First-principles data

gaseous VI2, name: vanadium diiodide by ωB97M-V//ωB97X-D3(BJ) (remark: not checked against measurements; probably a little low, as the bonds to iodine come out too short) → vertical electron affinity 1.93 eV, anion vertical detachment energy 2.18 eV